Calculated properties

With r²SCAN, we obtain for an In atom (bonded to 5 O; 3.67 Å from the defect) at an O vacancy with one H 2.7 Å away (charge -1; as H on metal; the missing O was bonded to 3 In and 1 Zn; the metals nearest to the vacant site are In at 1.5 Å, In at 2.1 Å, Zn at 2.2 Å, In at 2.4 Å and In at 3.7 Å) in a-In-Zn-O (cation ratio In:Zn = 2:1) (remark: such values missed their lab check, which had only other elements; a learned potential made the glass; it may ionize in a larger cell; metals trap two of the electrons, and in HSE06 such forms are almost never as stable as charge +1) a quadrupole coupling C_Q of ¹¹⁵In of 217 MHz and a field-gradient asymmetry η of 0.44.

With HSE06 on r²SCAN geometries, we obtain for an In atom (bonded to 5 O; 3.82 Å from the defect) at an O vacancy holding one H (charge +1; as H on metal; the missing O was bonded to 2 In and 1 Ga; nearest metals Ga at 2.0 Å, In at 2.3 Å, In at 2.7 Å, Zn at 3.7 Å and Ga at 3.8 Å) in amorphous In-Ga-Zn oxide (In:Ga:Zn = 10:1:1) (remark: such values missed their lab check, which had only other elements; a learned potential made the glass) a quadrupole coupling C_Q of ¹¹⁵In of 249 MHz.

With HSE06 on r²SCAN geometries, we obtain for an In atom (bonded to 5 O at 2.11 to 2.18 Å) in a-In-Ga-O (cation ratio In:Ga = 1:2) (pristine structure from quench run 8) (remark: such values missed their lab check, which had only other elements; a learned potential made the glass) a quadrupole coupling C_Q of ¹¹⁵In of 274 MHz.

Calculations on an In atom (bonded to 6 O; 3.23 Å from the defect) at an O vacancy holding two H (charge 0; as two H on metals; the missing O was bonded to 2 In and 1 Ga; nearest metals Ga at 2.0 Å, In at 2.0 Å, In at 2.2 Å, Ga at 3.2 Å and Ga at 3.4 Å) in amorphous In-Ga-Zn oxide (In:Ga:Zn = 3:2:1) with LAK on r²SCAN geometries (remark: such values missed their lab check, which had only other elements; a learned potential made the glass) yield a quadrupole coupling C_Q of ¹¹⁵In of -185 MHz.

With HSE06 on r²SCAN geometries, we obtain for an In atom (bonded to 5 O at 2.04 to 2.18 Å) in a-In-Zn-O (cation ratio In:Zn = 5:1) (pristine structure from quench run 6) (remark: such values missed their lab check, which had only other elements; a learned potential made the glass) a quadrupole coupling C_Q of ¹¹⁵In of -242 MHz.

Calculations on an In atom (neighbours O at 2.08, 2.08, 2.10, 2.22 and 2.38 Å; nearest metal Zn at 3.00 Å; 2.56 Å from the defect) at an O vacancy (charge +2; the missing O was bonded to 1 In, 1 Ga and 2 Zn; nearest metals Zn at 2.1 Å, Zn at 2.3 Å, Ga at 2.3 Å, In at 2.6 Å and Ga at 2.9 Å) in a-In–Ga–Zn–O with cation ratio In:Ga:Zn = 1:1:4 with LAK on r²SCAN geometries (remark: such values missed their lab check, which had only other elements; a learned potential made the glass) yield a quadrupole coupling C_Q of ¹¹⁵In of 322 MHz and a field-gradient asymmetry η of 0.34.

Calculations on an In atom (bonded to 6 O at 2.13 to 2.36 Å) in a-In-Ga-O (cation ratio In:Ga = 2:1) (pristine structure from quench run 5) with r²SCAN (remark: such values missed their lab check, which had only other elements; a learned potential made the glass; the sign means little, as η is near 1) yield a quadrupole coupling C_Q of ¹¹⁵In of -134 MHz and a field-gradient asymmetry η of 0.92.

With LAK on r²SCAN geometries, we obtain for an In atom (with a share of the trapped electrons; neighbours O at 2.15, 2.17, 2.18, 2.22 and 2.29 Å; nearest metal In at 2.94 Å; 1.89 Å from the defect) at an O vacancy with one H 2.5 Å away (charge -1; as H on metal; the missing O was bonded to 2 In and 2 Zn; the metals nearest to the vacant site are In at 1.6 Å, In at 1.9 Å, In at 2.5 Å, Zn at 2.5 Å and Zn at 2.8 Å) in amorphous In-Ga-Zn oxide (In:Ga:Zn = 5:1:6) (remark: such values missed their lab check, which had only other elements; a learned potential made the glass; it may ionize in a larger cell; metals trap two of the electrons, and in HSE06 such forms are almost never as stable as charge +1; includes a lasting rearrangement of the glass) a quadrupole coupling C_Q of ¹¹⁵In of 96 MHz and a field-gradient asymmetry η of 0.65.

Calculations on an In atom (bonded to 6 O; 3.77 Å from the defect) at interstitial H (charge +1; as a hydroxyl; nearest metals In at 2.5 Å, In at 2.6 Å, In at 2.7 Å, In at 2.8 Å and In at 3.0 Å) in In₂O₃ in the amorphous phase with r²SCAN (remark: such values missed their lab check, which had only other elements; a learned potential made the glass) yield a quadrupole coupling C_Q of ¹¹⁵In of 138 MHz and a field-gradient asymmetry η of 0.84.

With LAK on r²SCAN geometries, we obtain for an In atom (bonded to 5 O; 3.64 Å from the defect) at an O vacancy holding two H (charge 0; as two H on metals; the missing O was bonded to 1 In, 1 Ga and 2 Zn; nearest metals Ga at 1.6 Å, Zn at 1.9 Å, In at 2.5 Å, Zn at 2.7 Å and Zn at 3.4 Å) in amorphous In-Ga-Zn oxide (In:Ga:Zn = 4:2:3) (remark: such values missed their lab check, which had only other elements; a learned potential made the glass) a quadrupole coupling C_Q of ¹¹⁵In of 226 MHz.

With r²SCAN, we obtain for an In atom (bonded to 5 O; 3.66 Å from the defect) at an O vacancy with one H 4.3 Å away (charge +1; as H on metal; the missing O was bonded to 3 Ga and 1 Zn; the metals nearest to the vacant site are Ga at 2.1 Å, Zn at 2.2 Å, Ga at 2.4 Å, Ga at 2.5 Å and Ga at 3.1 Å) in amorphous InGaZnO4 of low density (5.53 g/cm³) (remark: such values missed their lab check, which had only other elements; a learned potential made the glass; the structure isn't a minimum in HSE06) a quadrupole coupling C_Q of ¹¹⁵In of 329 MHz and a field-gradient asymmetry η of 0.53.

Calculations on an In atom (with a share of the trapped electrons; neighbours O at 2.16, 2.20, 2.21 and 2.39 Å; nearest metal Zn at 2.83 Å; 1.82 Å from the defect) at an O vacancy with one H 2.4 Å away (charge -1; as H on metal; the missing O was bonded to 2 In and 2 Zn; the metals nearest to the vacant site are In at 1.8 Å, Zn at 2.2 Å, In at 2.4 Å, Zn at 2.4 Å and Zn at 3.5 Å) in amorphous In-Zn oxide (In:Zn = 1:2) with LAK on r²SCAN geometries (remark: such values missed their lab check, which had only other elements; a learned potential made the glass; it may ionize in a larger cell; metals trap two of the electrons, and in HSE06 such forms are almost never as stable as charge +1) yield a quadrupole coupling C_Q of ¹¹⁵In of 261 MHz and a field-gradient asymmetry η of 0.42.

With HSE06 on r²SCAN geometries, we obtain for an In atom (bonded to 5 O; 2.07 Å from the defect) at an O vacancy with one H 3.7 Å away (charge +1; as H on metal; the missing O was bonded to 3 In and 1 Zn; the metals nearest to the vacant site are Zn at 1.6 Å, In at 2.1 Å, In at 2.6 Å, Zn at 3.0 Å and In at 3.0 Å) in a-In–Ga–Zn–O with cation ratio In:Ga:Zn = 5:1:3 (remark: such values missed their lab check, which had only other elements; a learned potential made the glass; the sign means little, as η is near 1) a quadrupole coupling C_Q of ¹¹⁵In of -196 MHz.

With LAK on r²SCAN geometries, we obtain for an In atom (bonded to 6 O; 3.30 Å from the defect) at interstitial H (charge -1; as a hydroxyl; nearest metals Ga at 2.3 Å, In at 2.7 Å, In at 2.8 Å, In at 2.9 Å and In at 3.1 Å) in a-In-Ga-O (cation ratio In:Ga = 3:1) (remark: such values missed their lab check, which had only other elements; a learned potential made the glass; metals trap two of the electrons, and in HSE06 such forms are almost never as stable as charge +1; includes a lasting rearrangement of the glass) a quadrupole coupling C_Q of ¹¹⁵In of 232 MHz.

With r²SCAN, we obtain for an In atom (bonded to 5 O; 2.45 Å from the defect) at an O vacancy (charge 0; the missing O was bonded to 4 In; nearest metals In at 1.8 Å, In at 2.0 Å, In at 2.4 Å, In at 2.7 Å and In at 3.6 Å) in a-In–Ga–Zn–O with cation ratio In:Ga:Zn = 4:1:1 (remark: such values missed their lab check, which had only other elements; a learned potential made the glass; it may ionize in a larger cell; the sign means little, as η is near 1) a quadrupole coupling C_Q of ¹¹⁵In of -247 MHz and a field-gradient asymmetry η of 0.94.

Calculations on an In atom (bonded to 5 O at 2.05 to 2.27 Å) in a-In-Zn-O (cation ratio In:Zn = 1:1) (pristine structure from quench run 6) with HSE06 on r²SCAN geometries (remark: such values missed their lab check, which had only other elements; a learned potential made the glass) yield a quadrupole coupling C_Q of ¹¹⁵In of -323 MHz.

Calculations on an In atom (bonded to 6 O at 2.11 to 2.44 Å) in a-In-Ga-O (cation ratio In:Ga = 1:1) (pristine structure from quench run 7) with r²SCAN (remark: such values missed their lab check, which had only other elements; a learned potential made the glass) yield a quadrupole coupling C_Q of ¹¹⁵In of 212 MHz and a field-gradient asymmetry η of 0.76.

With r²SCAN, we obtain for an In atom (bonded to 6 O at 2.18 to 2.24 Å) in a-In–Ga–Zn–O with cation ratio In:Ga:Zn = 2:1:3 (pristine structure from quench run 4) (remark: such values missed their lab check, which had only other elements; a learned potential made the glass; the sign means little, as η is near 1) a quadrupole coupling C_Q of ¹¹⁵In of -131 MHz and a field-gradient asymmetry η of 0.92.

With r²SCAN, we obtain for an In atom (bonded to 5 O at 2.11 to 2.17 Å) in a-In–Ga–Zn–O with cation ratio In:Ga:Zn = 3:1:1 (pristine structure from quench run 8) (remark: such values missed their lab check, which had only other elements; a learned potential made the glass; the sign means little, as η is near 1) a quadrupole coupling C_Q of ¹¹⁵In of -132 MHz and a field-gradient asymmetry η of 0.96.

Calculations on an In atom (bonded to 5 O; 3.80 Å from the defect) at interstitial H (charge -1; as H on metal; nearest metals Ga at 1.6 Å, Ga at 2.1 Å, In at 3.1 Å, Ga at 3.3 Å and Ga at 3.4 Å) in a-In–Ga–Zn–O with cation ratio In:Ga:Zn = 1:4:1 with r²SCAN (remark: such values missed their lab check, which had only other elements; a learned potential made the glass; usually not the lowest form at this charge; includes a lasting rearrangement of the glass) yield a quadrupole coupling C_Q of ¹¹⁵In of -306 MHz and a field-gradient asymmetry η of 0.48.

With HSE06 on r²SCAN geometries, we obtain for an In atom (bonded to 4 O and 1 H; to 5 O without the defect; 1.90 Å from the defect) at interstitial H (charge -1; as H on metal; nearest metals Ga at 1.6 Å, In at 1.9 Å, Ga at 2.9 Å, In at 3.3 Å and Ga at 3.4 Å) in a-In–Ga–Zn–O with cation ratio In:Ga:Zn = 2:3:1 (remark: such values missed their lab check, which had only other elements; a learned potential made the glass; usually not the lowest form at this charge; includes a lasting rearrangement of the glass) a quadrupole coupling C_Q of ¹¹⁵In of 346 MHz.

Calculations on an In atom (bonded to 5 O; 3.23 Å from the defect) at interstitial H (charge -1; as H on metal; nearest metals Zn at 1.7 Å, Zn at 1.7 Å, In at 3.2 Å, In at 3.2 Å and Zn at 3.5 Å) in a-In–Ga–Zn–O with cation ratio In:Ga:Zn = 2:1:2 with r²SCAN (remark: such values missed their lab check, which had only other elements; a learned potential made the glass; usually not the lowest form at this charge) yield a quadrupole coupling C_Q of ¹¹⁵In of -210 MHz and a field-gradient asymmetry η of 0.29.

With HSE06 on r²SCAN geometries, we obtain for an In atom (bonded to 6 O; 3.59 Å from the defect) at interstitial H (charge -1; as a hydroxyl; nearest metals Zn at 2.4 Å, Zn at 2.4 Å, Zn at 2.5 Å, Zn at 2.8 Å and In at 2.9 Å) in a-In–Ga–Zn–O with cation ratio In:Ga:Zn = 1:1:2 (remark: such values missed their lab check, which had only other elements; a learned potential made the glass; it may ionize in a larger cell; metals trap two of the electrons, and in HSE06 such forms are almost never as stable as charge +1; includes a lasting rearrangement of the glass) a quadrupole coupling C_Q of ¹¹⁵In of 137 MHz.

With LAK on r²SCAN geometries, we obtain for an In atom (bonded to 5 O and 1 H; to 6 O without the defect; 2.30 Å from the defect) at an O vacancy holding one H (charge +1; as H on metal; the missing O was bonded to 3 In and 1 Zn; nearest metals In at 2.2 Å, In at 2.5 Å, Zn at 2.5 Å, In at 2.5 Å and In at 3.0 Å) in a-In–Ga–Zn–O with cation ratio In:Ga:Zn = 1:3:6 (remark: such values missed their lab check, which had only other elements; a learned potential made the glass; the sign means little, as η is near 1) a quadrupole coupling C_Q of ¹¹⁵In of 186 MHz.